DFT-r2SCAN run on tetragonal SrAuF₄ (I4/mcm, no. 140), neutral gold self-interstitial (Auᵢ), 24-site supercell finished: density of states within about 0.4 eV of the Fermi level = 0.261 states/eV per atom
HISS run on (100) B11 TiAu surface, 8.3 Å thin film (remark: doubtful: it includes the strain energy of another functional's geometry) finished: surface energy = 2.12 J/m²
optB88-vdW run on orthorhombic ordered Na₀.₂₅Li₀.₇₅S (C222, no. 21) finished: highest zone-centre vibration of the computed cell = 492.6 cm⁻¹
mBJ run on rhombohedral ordered Sn₀.₅Ge₀.₅Se₀.₅Te₀.₅ (R3m, no. 160), neutral tellurium-on-tin antisite (TeSn), 28-site supercell (remark: doubtful) finished: net spin moment of the cell = 2 μB, largest spin moment on one atom = 0.602 μB
DFT-r2SCAN run on tetragonal Ti₃MnPd₄ (P4/mmm, no. 123) finished: energy of formation = -0.51 eV per atom
SevenNet-0 (machine-learned potential) run on SrPd3CuB (P6/mmm), neutral B vacancy, 36-atom cell, from the pure elements finished: defect formation energy = 0.82 eV
BLYP run on Ti2Co (I4/mmm) (remark: doubtful: it includes the strain energy of another functional's geometry) finished: energy of formation = -0.27 eV per atom
HSEsol run on tetragonal PdAu₆Cu (P4/mmm, no. 123), neutral gold vacancy (VAu) (next to 8 Au and 4 Pd), 32-site supercell finished: density of states within about 0.4 eV of the Fermi level = 0.253 states/eV per atom